Calculations on the (110) surface of CaScAuTe3 (space group P21/m) (10.9 Å film) with hybrid DFT (HSE06) yield a computed minimum vertical band gap of 1.542 eV. With PET-OMat-S (machine-learned potential), we obtain for TiMnTe8 (space group P422) a polycrystalline shear modulus in the Voigt-Reuss-Hill approximation of 10.54 GPa, a Young's modulus (Voigt–Reuss–Hill average) of 27.32 GPa, a max. Γ phonon freq. (computed cell) of 223.1 cm^-1, an energy of mixing ΔE<sub>mix</sub> (reference states: TiTe<sub>4</sub> and MnTe<sub>4</sub>, both in space group P4/mcc) of 4.748 meV atom⁻¹ and a polycrystalline Poisson's ratio ν (Hill average) of 0.296. Calculations on a neutral vacancy on the Mo sublattice in HfTiMoPd (space group P4mm, tetragonal) (32-atom cell) with DFT (PBEsol) yield a DOS within ~0.4 eV of E<sub>F</sub> of 0.768 states/eV per atom. Calculations on HfV<sub>2</sub>B<sub>6</sub> (space group P6/mmm, hexagonal) with DFT (PBEsol) yield an atomic volume of 8 Å^3/atom. Calculations on a slab cut parallel to the (10-10) plane of MgScCu<sub>2</sub> (about 11 Å thick (on the ordered crystal's own axes), with Pd for the outermost Cu) with DFT (r2SCAN) yield a WF of 3.7 eV. With BEEF-vdW, we obtain for HfZrTiN<sub>3</sub> (space group P-6m2, hexagonal) a DOS within ~0.4 eV of E<sub>F</sub> of 0.307 states/eV per atom. Calculations on a neutral vacancy on the O sublattice (next to 1 Li and 2 Ti) in LiScTi<sub>2</sub>O<sub>6</sub> (space group Pmc2<sub>1</sub>, orthorhombic) (40-atom cell, from the pure elements) with MACE-MPA-0 (machine-learned potential) yield an energy of formation of 5.2 eV. Calculations on the (110) facet of ScRh<sub>4</sub> (space group I4/m, tetragonal) (12.9 Å film) with DFT (PBEsol) yield a DOS within ~0.2 eV of E<sub>F</sub> of 1.304 states/eV per atom.